DFT results

* InGaZnO4 in a low-density amorphous state at 5.53 g/cm³, O atom (neighbours Zn at 1.98 Å (which has 5 O), Zn at 1.99 Å (4 O), Zn at 2.04 Å (4 O), In at 2.05 Å (5 O)), undefected host, quenched structure no. 8: r²SCAN ΔSCF (remark: not checked against measurements; a learned potential made the glass) ΔEB(O 1s) with respect to the pristine-film O average -0.02 eV
* α-quartz SiO2 in No. 154, O vacancy neighboring the O vacancy (VO–VO), charge +2, atom: O with 3 Si at 1.77 to 1.81 Å, 1.8 Å from the defect: PBEsol ΔSCF on r²SCAN geometries (remark: such values missed their lab check; an unsure alignment) O 1s BE shift vs. pristine crystal 3.42 eV
* amorphous In-Ga-Zn oxide (In:Ga:Zn = 3:1:2), O atom (neighbours In at 2.06 Å (which has 4 O), In at 2.07 Å (5 O), In at 2.17 Å (5 O); 2.08 Å from the defect) at an O vacancy (charge +2; the missing O was bonded to 2 In and 1 Ga; nearest metals In at 2.3 Å, In at 2.4 Å, Ga at 2.6 Å, Zn at 3.4 Å and Ga at 3.5 Å): LAK ΔSCF on r²SCAN geometries (remark: not checked against measurements; a learned potential made the glass; without the cell's charged background, about 0.2 eV higher per unit of positive charge) ΔEB(O 1s) with respect to the pristine-film O average 0.15 eV
* non-crystalline Al2O3 confined between the (001) faces of two TiN electrodes, O atom (bonded to 4 Al at 1.89 to 2.03 Å; 3.9 Å into the amorphous Al2O3 from the electrode's outer plane) in a stack: PBEsol ΔSCF on r²SCAN geometries (remark: atoms' shifts narrowly missed their lab check; one small model of the interface; the stack has a lower, rebuilt form; the shift's zero is unsure by a few tenths of an eV) O 1s binding energy shift relative to the average in amorphous Al2O3 at 3 to 5.5 Å from the metal 0.11 eV, initial-state O 1s core-level BE shift (zero at the mean line 3–5.5 Å from the metal in amorphous Al2O3) 0.44 eV, O 1s binding-energy shift due to final-state effects (reference: average line in amorphous Al2O3, 3 to 5.5 Å from the metal) -0.33 eV
* amorphous mixed oxide of indium, gallium and zinc in the atomic proportions 1:1:2, O atom (neighbours Ga at 1.88 Å (which has 4 O), Zn at 1.94 Å (4 O), Zn at 2.03 Å (5 O), In at 2.26 Å (5 O)), undefected host, quenched structure no. 6: LAK ΔSCF on r²SCAN geometries (remark: not checked against measurements; a learned potential made the glass) ΔEB(O 1s) with respect to the pristine-film O average 0.20 eV
* amorphous In-Ga-Zn oxide (In:Ga:Zn = 1:3:6), O atom (neighbours Ga at 1.87 Å (which has 4 O), Zn at 1.97 Å (4 O), Zn at 1.97 Å (4 O), Zn at 2.25 Å (5 O)), defect-free, quenched sample 2: LAK ΔSCF on r²SCAN geometries (remark: not checked against measurements; a learned potential made the glass) ΔEB(O 1s) with respect to the pristine-film O average -0.24 eV
* SiO2/Si0.5Ge0.5(001) stack with the Si0.5Ge0.5 coherently strained to silicon, O atom (bonded to 2 Si at 1.61 to 1.68 Å with an angle of 134°; 3.3 Å from the defect's centre; 0.8 Å into the amorphous SiO2 from the interface) at a Si dangling bond (backed by two Si and one Ge) (charge -1; 0.5 Å into the Si0.5Ge0.5 from the interface) in a stack: r²SCAN ΔSCF on HSE06 geometries (remark: atoms' shifts narrowly missed their lab check; one small model of the interface; the alloy is an ordered stand-in) O 1s core-level shift (CLS) referenced to the same atom in the defect-free cell -0.53 eV
* SiO2-covered Si(001) (model #4), O atom (bonded to 2 Si at 1.62 to 1.66 Å with an angle of 132°; 3.5 Å from the defect's centre; 1.2 Å into the amorphous SiO2 from the interface) at a Si dangling bond (backed by three Si, a model of the Pb1 centre) (charge -1; 0.5 Å into the Si from the interface) in a stack: HSE06 ΔSCF (remark: atoms' shifts narrowly missed their lab check; one small model of the interface) O 1s core-level shift (CLS) referenced to the same atom in the defect-free cell -0.72 eV